DFT results

We ran DFT (LDA) on a neutral Ag-on-Al antisite (next to 3 Ir) in IrAg2CuAl4 (P3m1) (32-atom cell, from the pure elements) (remark: doubtful: it includes the strain energy of another functional's geometry) and found that its formation enthalpy is 1.92 eV. When a neutral Sb-on-In antisite defect (site 1 of 4) in Ga2In4AsSb5 (P3m1) (36-site supercell, all Δμ = 0 relative to the elemental phases) is calculated with DFT (r2SCAN) (remark: doubtful), the formation enthalpy is 1.61 eV. When the neutral Cd self-interstitial in Cd6S5Se (P2/m) (48-site supercell, all Δμ = 0 relative to the elemental phases) is calculated with r2SCAN+SOC (remark: doubtful: it includes the strain energy of another functional's geometry), the formation enthalpy is 1.91 eV. We ran r2SCAN+D3(BJ)-ATM on a neutral P-on-Cu antisite in FrNa2Cu3P2 (R-3m) (32-atom cell, from the pure elements) and found that its formation enthalpy is 1.50 eV. We ran r2SCAN+D3(BJ)-ATM+SOC on a neutral I-on-Cl antisite defect in ZrI2Cl (Amm2) (32-site supercell, all Δμ = 0 relative to the elemental phases) (remark: doubtful: it includes the strain energy of another functional's geometry) and found that its formation enthalpy is 0.95 eV. When a neutral O monovacancy (4-fold site) in PtSrO3 (Cmcm) (30-site supercell, all Δμ = 0 relative to the elemental phases) is calculated with DFT (LDA) (remark: doubtful: it includes the strain energy of another functional's geometry), the formation enthalpy is 3.62 eV. When the neutral Cs self-interstitial in HgScCsF6 (P312) (27-site supercell, all Δμ = 0 relative to the elemental phases) is calculated with DFT-PBEsol, the formation enthalpy is -2.00 eV. We ran DFT (r2SCAN) on a neutral Sn vacancy (site 2 of 2) in β-LiSn (I41/amd) (24-atom cell, Li-rich) and found that its formation enthalpy is 0.03 eV. We ran DFT (r2SCAN) on a neutral I interstitial in SrHOI (P63mc) (32-atom cell, from the pure elements) and found that its formation enthalpy is 2.15 eV. We ran hybrid DFT (HSE06) on a neutral Ga-on-P antisite defect (site 2 of 5) in Ga4In3P5As2 (Cm) (42-site supercell, all Δμ = 0 relative to the elemental phases) (remark: doubtful: it includes the strain energy of another functional's geometry) and found that its formation enthalpy is 2.85 eV. We ran PET-MAD-S 1.6 (machine-learned potential) on a neutral Ge-on-Si antisite defect (site 1 of 3) in Sn7Ge6Si3 (Pm) (32-site supercell, all Δμ = 0 relative to the elemental phases) and found that its formation enthalpy is -0.10 eV. We ran hybrid DFT (HSE06) on a neutral interstitial B atom in PdIrGe2 (Pmn2_1) (32-site supercell, all Δμ = 0 relative to the elemental phases) (remark: doubtful: it includes the strain energy of another functional's geometry) and found that its formation enthalpy is 2.03 eV. We ran DFT (r2SCAN) on a neutral Cd monovacancy (site 2 of 6) in ZnCd3S4 (Pm) (32-site supercell, all Δμ = 0 relative to the elemental phases) and found that its formation enthalpy is 4.42 eV. We ran hybrid DFT (HSE06) on a neutral Mo monovacancy (site 1 of 3) in Al2Mo3Nb3C4 (P3m1) (48-site supercell, all Δμ = 0 relative to the elemental phases) (remark: doubtful: it includes the strain energy of another functional's geometry) and found that its formation enthalpy is 0.81 eV. We ran DFT (r2SCAN) on the neutral Ge self-interstitial in Si6CGe5 (C222) (24-site supercell, all Δμ = 0 relative to the elemental phases) and found that its formation enthalpy is 3.51 eV. We ran DFT (r2SCAN) on a neutral Se-on-Pd antisite defect in PdBa4SeI2 (P2/m) (32-site supercell, all Δμ = 0 relative to the elemental phases) and found that its formation enthalpy is -3.46 eV. We ran DFT-PBEsol on a neutral Cu monovacancy (next to 3 Al, 1 Co, 3 Cu and 4 Hf) in Al2Cu3CoHf2 (P3m1) (32-site supercell, all Δμ = 0 relative to the elemental phases) and found that its formation enthalpy is 1.49 eV. When a neutral Sn-on-Si antisite defect in Sn3Rh9Y3Si2 (P-62m) (34-site supercell, all Δμ = 0 relative to the elemental phases) is calculated with DFT (r2SCAN), the formation enthalpy is 1.83 eV. When a neutral O vacancy in RbLuO2 (P63/mmc) (32-atom cell, from the pure elements) is calculated with vdW-DF-C09 (remark: doubtful: it includes the strain energy of another functional's geometry), the formation enthalpy is 7.29 eV. We ran r2SCAN+rVV10 on a neutral Sn vacancy (site 1 of 3) in Sr2CaZn3Sn4 (P-4m2) (30-atom cell, from the pure elements) (remark: doubtful: it includes the strain energy of another functional's geometry) and found that its formation enthalpy is 0.88 eV. When a neutral Y monovacancy (site 1 of 2) in SnY4N2S (P-6m2) (32-site supercell, all Δμ = 0 relative to the elemental phases) is calculated with PET-OMAD-S (machine-learned potential), the formation enthalpy is 3.26 eV. When a neutral Sc monovacancy in Sc3SiC (Pm-3m) (40-site supercell, all Δμ = 0 relative to the elemental phases) is calculated with GAM (remark: doubtful: it includes the strain energy of another functional's geometry), the formation enthalpy is 2.67 eV. We ran DFT-PBEsol on a neutral C interstitial in Mg5Rh6Sn (C2/m) (36-atom cell, from the pure elements) and found that its formation enthalpy is 1.65 eV. When the neutral O self-interstitial in RuTiBa2O6 (P4/mmm) (30-site supercell, all Δμ = 0 relative to the elemental phases) is calculated with DFT (r2SCAN), the formation enthalpy is 2.20 eV.